Calculated properties

1. low-density amorphous InGaZnO4 (5.24 g/cm³), O atom (bonded to 2 Ga and 2 Zn; 3.34 Å from the defect) at an O vacancy (charge +2; the missing O was bonded to 2 Ga and 1 Zn; nearest metals Ga at 1.8 Å, Ga at 2.0 Å, Zn at 2.3 Å, Zn at 3.0 Å and Zn at 3.7 Å): HSE06 on r2SCAN geometries (remark: such values missed their lab check; a learned potential made the glass; includes a lasting rearrangement of the glass) ¹⁷O quadrupole coupling C_Q (eQV_zz/h) 3.83 MHz
2. gas-phase reaction Al(C2H5)2(CH3) → Al(C2H5)2 + CH3: ωB97M-V//PBE0-D3(BJ) in PySCF (remark: not checked against measurements) ΔrH(298 K) 355.3 kJ mol⁻¹
3. ZrO2 in the polar orthorhombic Pca2_1 phase, in-plane lattice fixed to the polar phase's (001) plane at -3% biaxial strain, most stable orientation of this phase: DFT (LDA) (remark: not checked against measurements) computed electronic band gap 3.79 eV
4. β-trisilicon tetranitride, O_i–O_N pair, charge 0, Cs symmetry, atom: the defect's O with the longer distance to its nearest Si, with 2 Si as neighbours: RPBE at r2SCAN's lattice highest local vibrational mode (LVM) frequency with only this atom allowed to move 846 cm^-1